bare TiN(100), reaction MoO2Cl2 → MoO2Cl2* (between the inhibitors) at a full inhibitor layer of butanoic acid (bound by nPrCOOH → C4H7O2* + ½ H2; 5.6 per nm²), less one molecule per cell,, 1.78 nm² cell by optB88-vdW//r²SCAN+rVV10 (remark: not checked against measurements; the top may be a constrained point on the way into the layer) -> E$_{TS}$ relative to the separated reactants -0.66 eV
amorphous HfO2 with 6.7 OH per nm², reaction [C6H6N]* + ZrCl4 → Cl* + [C6H6N]ZrCl3 at a full inhibitor layer of aniline (bound by aniline + OH* → C6H6N* + H2O; 4.2 per nm²), less one molecule per cell,, 1.19 nm² cell by rev-vdW-DF2//r²SCAN+rVV10 (remark: not checked against measurements; from a constrained structure, not a true saddle; one patch of a glass that a learned potential made; the constraint may raise the top; the products lie above the transition state) -> E$_{TS}$ relative to the separated reactants -0.15 eV
clean tungsten (110) surface, reaction MoO2Br2 → MoO2Br2* (between the inhibitors) at a full inhibitor layer of butanethiol (bound by BuSH → C4H9S* + ½ H2; 6.1 per nm²), less one molecule per cell,, surface cell area 1.48 nm² by rev-vdW-DF2//r²SCAN+rVV10 (remark: not checked against measurements; the inhibitors move aside, over an unknown barrier; the reference layer relaxed to a lower form; the top may be a constrained point on the way into the layer) -> E$_{TS}$ relative to the separated reactants -0.21 eV
clean copper (111) surface, reaction Ru(EtCp)(dmpd) → C14H19Ru* + H* (by C-H scission; Ru(EtCp)(dmpd) = (2,4-dimethylpentadienyl)(ethylcyclopentadienyl)ruthenium) at a full inhibitor layer of 3-hexyne (bound by hexyne → C6H9* + ½ H2; 2.7 per nm²), surface cell area 1.48 nm² by r²SCAN+rVV10 (remark: not checked against measurements; an unconfirmed saddle; the inhibitors move aside, over an unknown barrier) -> E$_{TS}$ relative to the separated reactants 1.22 eV, activation energy E$_a$ referenced to the adsorbed state 1.87 eV, inhibitor-induced shift in transition-state energy (inhibited minus uninhibited surface, each at its best site) 1.30 eV